Si self-diffusion along the Σ11 (113)[1-10] symmetric tilt grain boundary in diamond-cubic Si, in the 0 charge state by HSE06 (remark: not checked against measurements; not relaxed in its magnetic state) → migration barrier of the Si vacancy (along [1-10]) 1.59 eV, migration barrier of the Si vacancy (along [33-2]) 1.59 eV